Calculated properties

Calculations on BaLaCrTiO6 (F-43m, No. 216) with r²SCAN+U yield a number of 3d electrons per chromium atom in filled states of 4.1, a DOS-weighted average of E − E_VBM over occupied Cr 3d states of -2.45 eV, a number of 3d electrons per titanium atom in filled states of 2.0, a DOS-weighted average of E − E_VBM over occupied Ti 3d states of -4.10 eV, a number of 2p electrons per oxygen atom in filled states of 5.0 and a DOS-weighted average of E − E_VBM over occupied O 2p states of -3.12 eV.
Calculations on Zr2Zn7 (R-3m) with r²SCAN yield a Zn–Zn nearest-neighbor distance of 2.51 Å and a dNN(Zr–Zn) of 2.96 Å.
With r²SCAN, we obtain for V6C2N (P-31m, No. 162) a resistivity–mean free path product along the worst axis of 18.8 ×10⁻¹⁶ Ω m².
Calculations on CaPd4Ga2Al (R-3m, No. 166) with r²SCAN yield an unscreened intraband plasma energy of 6.01 eV, a minimum unscreened plasma energy over polarizations of 4.95 eV, an energy of the lowest-lying plasmon of 12.64 eV, a localized surface plasmon resonance quality factor −ε1/ε2 at 633 nm of 0.81, an opaque-surface solar absorptance α_sol of 30 % and a fraction of daylight transmitted by a 10-nm-thick film of 42 %.
With r²SCAN, we obtain for the Mössbauer hyperfine parameters of 119Sn in Ca2Rh3PtSn4 (P-4m2, No. 115) a mean IS (vs. CaSnO3 or SnO2) of 1.67 mm/s.
Calculations on FrZnAmTe3 (Cmcm, No. 63) with r²SCAN+rVV10 yield a cell volume per atom of 37.4 Å^3/atom.
Calculations on LiPb2B5O10 (P21/m) with r²SCAN shifted to the HSE06 gap+SOC yield a direct absorption onset at α = 1 μm⁻¹ of 4.87 eV, a computed E_onset − Eg of 0.41 eV, a direct absorption onset at α = 10 μm⁻¹ of 5.09 eV, a direct-transition absorption coefficient α(589 nm) of 0.00 per μm and an ideal solar cell efficiency for a 0.5 μm thick absorber with direct absorption only of 0.0 %.
Calculations on Zr4AgN2 (Cmcm) with r²SCAN yield an average Bader volume of Zr of 15.0 Å³, an average Bader volume of Ag of 25.9 Å³ and an average Bader volume of N of 13.2 Å³.
Calculations on Rb2LiGaAs2 (Ibam, No. 72) with r²SCAN+rVV10 yield a K/G of 1.68, a speed of sound (longitudinal) of 3.35 km/s, a sound velocity vT (shear mode) of 1.93 km/s, a Debye velocity of 2.14 km/s, a TD of 214 K and a minimum lattice thermal conductivity κ_min of 0.45 W/(m K).
With r²SCAN, we obtain for Hf3Zr3AlSb2 (P-62m, No. 189) a N(EF) of 0.27 per eV per atom.
With r²SCAN, we obtain for Co2RhPt3 (Cmmm) a formation energy per atom of -0.11 eV per atom.
With r²SCAN, we obtain for MgTiRhIr (F-43m, No. 216) a N(EF) with SOC of 0.06 per eV per atom and a cohesive energy with SOC of 5.34 eV per atom.
With r²SCAN+rVV10, we obtain for C16H6O8Pb2 (C2/m, No. 12) a hole DOS effective mass of 3.7 m0, an effective density of states for holes at T = 300 K of 1.8e+20 cm⁻³ and an energy offset between the first and second valence bands of 0.48 eV.
Calculations on RhAl6 (Cmcm) with r²SCAN yield an average Bader charge of Rh of -4.82 e and an average Bader charge of Al of 0.80 e.
Calculations on LaMgFeSnO6 (Pc, No. 7) with r²SCAN+U yield a Vzz(Mg) of 0.92 ×10²¹ V/m², a Mg quadrupolar asymmetry parameter ηQ of 0.35, a magnitude of CQ(Mg) of 4.42 MHz, a position of the highest-frequency peak in the magnesium NQR spectrum of 1.30 MHz, a Vzz(La) of -15.2 ×10²¹ V/m² and a La quadrupolar asymmetry parameter ηQ of 0.27.
Calculations on Ca3YMn3O3(BO3)4 (Pm, No. 6) with r²SCAN+U yield an electron band mass of 4.20 m0.